Simulation summary

GaMe3 adsorbed on α-quartz SiO2(0001) with 9.7 geminal silanols per nm², coverage 0.70 per nm², intact by r2SCAN+rVV10 → deformation energy of the surface 0.23 eV, energy cost of distorting the adsorbate from its free geometry to its adsorbed geometry 0.13 eV, interaction energy between the distorted adsorbate and distorted surface -1.09 eV, nonlocal dispersion contribution to the adsorption energy -0.33 eV
GeCl2 adsorbed on hydroxylated α-Al2O3(0001), with 15.3 bridging OH per nm², coverage 0.73 per nm², intact by r2SCAN+rVV10 → deformation energy of the surface 0.53 eV, energy cost of distorting the adsorbate from its free geometry to its adsorbed geometry 0.21 eV, interaction energy between the distorted adsorbate and distorted surface -2.30 eV, nonlocal dispersion contribution to the adsorption energy -0.34 eV, change in zero-point energy upon adsorption 0.03 eV, maximum harmonic frequency of the adsorbate 324 1/cm
Ta(NtBu)(NEt2)3 adsorbed on bare monoclinic HfO2(-111), molecular adsorbate, areal density 0.57 nm⁻² by r2SCAN+rVV10 → deformation energy of the surface 1.09 eV, energy cost of distorting the adsorbate from its free geometry to its adsorbed geometry 2.39 eV, interaction energy between the distorted adsorbate and distorted surface -6.30 eV, nonlocal dispersion contribution to the adsorption energy -1.50 eV
N₂ on the fully Si–H terminated Si(110) surface, molecular adsorbate, areal density 0.80 nm⁻² by r2SCAN+rVV10 → deformation energy of the surface 0.00 eV, energy cost of distorting the adsorbate from its free geometry to its adsorbed geometry 0.00 eV, interaction energy between the distorted adsorbate and distorted surface -0.08 eV, nonlocal dispersion contribution to the adsorption energy -0.06 eV, change in zero-point energy upon adsorption 0.01 eV, maximum harmonic frequency of the adsorbate 2425 1/cm